PBE predicts that Cd4ZnSe5 in Imm2 has a volume per atom of 28.4 Å^3/atom.

MACE-MPA-0 (machine-learned potential) gives TiSnAs2Te2 in Imm2 a ΔEf of -0.31 eV/atom.

PBEsol gives monoclinic GaAlIn₂O₆ in Cm a ΔEf of -2.08 eV/atom.

r2SCAN predicts that hexagonal ReNBr in P6̄m2 has a density of states N(E) averaged over approximately EF ± 0.2 eV of 0.645 states/eV per atom.

EAM (force field) gives Fe4Ni in Fmmm (+2% biaxial strain in the (001) plane, other dimensions held) an E_strain of 12.86 meV per atom and a ⟨σ∥⟩ (tension positive) of 8.722 GPa.

LDA predicts that tetragonal In₂PN in P4̄m2 has a lowest Γ-point phonon frequency excluding acoustic modes (imaginary reported as negative) of 86.24 1/cm.

PBE gives orthorhombic Al₃Ru₂Ni₃ in Pmm2 a calculated density of 7.518 g/cm^3, an average nearest-neighbour interatomic distance of 2.498 angstrom, a unit-cell parameter a of 3.873 angstrom, a length of lattice vector b of 3.901 angstrom, a unit cell dimension c of 6.713 angstrom and a mean bond length between the Ni site and its 14 nearest neighbours of 2.729 angstrom.

PBE+D3(BJ) gives monoclinic Al₂In₃Sb₅ in C2 a hole effective mass (harmonic mean over directions) of 0.065 m_0.

PBE+D3(BJ) predicts that monoclinic Al₂B₄N₃P₃ in Cm (-1% biaxial strain parallel to (001)) has a density of states N(E) averaged over approximately EF ± 0.4 eV of 0.090 states/eV per atom, an E_strain of 2.102 meV per atom and a ⟨σ∥⟩ (tension positive) of -2.486 GPa.

LDA predicts that orthorhombic TiGeSi in Fdd2 has a volume per atom of 14.3 Å^3/atom.

r2SCAN0 gives Y3InN4 in Pm-3m a calculated direct band gap of 1.496 eV.

r2SCAN+rVV10 gives rhombohedral Sn₂Mg₄SiGeO₁₂ in R3 a ΔEf of -2.49 eV/atom.